Calculated properties

1T-hafnium(IV) sulfide, [1-100]–[11-20] shear strain: +4.5% by r²SCAN+rVV10 => energy relative to the unstrained cell 8.778 meV/atom, shear stress 2.792 GPa
Mg3Y (space group Pm-3m) by LDA => density of states within about 0.2 eV of the Fermi level 0.906 states/eV per atom, mean Fermi velocity 4.268 10⁵ m/s, Drude plasma energy (mean over directions) 4.772 eV, resistivity times mean free path, ρλ (mean over directions) 10.88 10⁻¹⁶ Ω m²
Sr2Cd2SiGe (space group P4mm) by HSE => calculated band gap 0.0 eV
TaVSi2P2 (space group P4mm), on the lattice of TaVSi2As2 by PBEsol+DMFT => largest lasting moment of a d shell in the paramagnet 0.127 μB, largest instantaneous moment of a d shell 1.808 μB, mass enhancement of the quasiparticles 1.116
ScNiC2 (space group Amm2) by WC => density of states within about 0.2 eV of the Fermi level 0.360 states/eV per atom, mean Fermi velocity 3.039 10⁵ m/s
Zr4SnPN2 (space group P-6m2) by r²SCAN+SOC => formation energy -1.4 eV/atom
NaAg3ZrSe4 (space group P-43m), +1% equibiaxial strain in (111) by HSE => calculated smallest direct gap 2.659 eV
B7N4Sb3 (space group I-4m2) by GGA-PBEsol => density of states within about 0.4 eV of the Fermi level 0.198 states/eV per atom
L12 TiPt3 (space group Pm-3m) by LDA (remark: without LO-TO splitting) => highest zone-center phonon frequency 181 cm-1
Ca2CdZnO4 (space group I-42m) by PET-OMat-S (machine-learned potential) (remark: doubtful: it relaxed to a cell whose proportions differ from the given one's by over 8%) => bulk modulus 87 GPa
diphosphorus trisulfide (P2S3) (space group Pnma) by r²SCAN+D3(BJ) (remark: without LO-TO splitting) => highest zone-center phonon frequency 530 cm-1
ScPtAgIn (space group F-43m) by GGA-PBEsol => formation energy -0.7 eV/atom
BiSF (space group Pnma) by rVV10 => formation energy -1.4 eV/atom
ditantalum pentoxide (Ta2O5) (space group Cmmm), at 6 gigapascals by GGA-PBEsol => bulk modulus 256 GPa
Mg2HgZnTe4 (space group Pmm2), +1.6% equibiaxial strain in (100) by WC => calculated smallest direct gap 0.725 eV
HfVS2Te2 (space group P-3m1), lattice fixed to that of HfSnS2Te2 by optB88-vdW => density of states within about 0.2 eV of the Fermi level 0.805 states/eV per atom, spin polarisation near the Fermi level 78.21 %, largest spin moment on one atom 1.501 μB